Simulation summary

## GeAl2O4 (Ama2), neutral point defect Al_Ge, 42-atom host supercell
r2SCAN results
net μ_spin per cell: 1 μB
largest on-site spin moment: 0.120 μB

## Fe3Ge (Pm-3m), point defect Cu_Ge, site fraction 1/8
r2SCAN+rVV10 results
remark: doubtful
net μ_spin per cell: 60.47 μB

## MoSTe (P3m1), neutral H interstitial, 36-atom cell
r2SCAN+rVV10 results
remark: doubtful: the moment doesn't fit the electron count, so bands are partly filled on this k-mesh
net μ_spin per cell: 0.692 μB
largest on-site spin moment: 0.163 μB

## CdSiP2 (I-42d), point defect Mn_Cd, site fraction 1/10
PBEsol+SOC results
net μ_spin per cell: 5 μB
largest on-site spin moment: 4.080 μB
largest magnitude of the atomic orbital moment μL: 0.006 μB

## Li2CaMgCl6 (R3), Cu substituting for Ca, 1 in 4
LDA results
net μ_spin per cell: 1 μB
largest on-site spin moment: 0.474 μB

## baryte (BaSO4), neutral point defect Vac_Ba, 48-atom host supercell
r2SCAN results
net μ_spin per cell: 2 μB
largest on-site spin moment: 0.173 μB

## LiH2OCl (Pmma), point defect P_O, site fraction 1/8
PBEsol results
net μ_spin per cell: 1 μB
largest on-site spin moment: 0.124 μB

## CrSbS3 (Pnma), point defect P_S (next to 2 Cr and 1 Sb), site fraction 1/24
PBEsol results
net μ_spin per cell: 23 μB
largest on-site spin moment: 2.683 μB

## HfTe5 (Cmcm), point defect W_Hf, site fraction 1/6
rVV10 results
remark: doubtful: the moment doesn't fit the electron count, so bands are partly filled on this k-mesh
net μ_spin per cell: 0.951 μB
largest on-site spin moment: 0.657 μB

## ε-InSe, point defect Re_In (site 1 of 2), 6.25% Re doping
SCAN+rVV10 results
remark: doubtful: the moment doesn't fit the electron count, so bands are partly filled on this k-mesh
net μ_spin per cell: 1.778 μB
largest on-site spin moment: 1.206 μB

## YScN2 (R3m), Si substituting for N (site 8 of 8), 1 in 24
PBEsol results
remark: doubtful: it relaxed to a cell whose proportions differ from the given one's by over 8%
net μ_spin per cell: 0.781 μB
largest on-site spin moment: 0.236 μB

## stannite Cu2ZnSiTe4 (I-42m), point defect As_Zn, site fraction 1/4
r2SCAN+rVV10 results
remark: doubtful
net μ_spin per cell: 0.111 μB
largest on-site spin moment: 0.039 μB

## InSe2, neutral point defect Vac_Se (next to 3 In) in a sheet, 24-atom host supercell
PBEsol results
remark: doubtful
net μ_spin per cell: 0.432 μB
largest on-site spin moment: 0.048 μB

## Cs2SnCl3Br (I4mm), In substituting for Sn, 1 in 5
PBEsol results
remark: doubtful
net μ_spin per cell: 0.101 μB
largest on-site spin moment: 0.030 μB

## CrAlF6 (R-3), Pb substituting for Al, 1 in 4
PBEsol results
net μ_spin per cell: 11 μB
largest on-site spin moment: 2.493 μB

## Bi3InSe6 (Cm), point defect Si_Bi (site 1 of 3), site fraction 1/9
PBEsol results
net μ_spin per cell: 1 μB
largest on-site spin moment: 0.461 μB